Calculated properties

## orthorhombic TiSi2 (Fddd, orthorhombic), randomly placed Zr atoms on Ti sites, 36% of Ti sites, equivalent to 11.9 per 100 total lattice sites
PBEsol results
typical distance from Zr to the nearest Zr: 3.25 Å
typical distance from Zr to the nearest Ti: 3.22 Å
typical distance from Zr to the nearest Si: 2.62 Å
typical distance from Ti to the nearest Ti: 3.23 Å
typical distance from Ti to the nearest Si: 2.54 Å
typical distance from Si to the nearest Si: 2.53 Å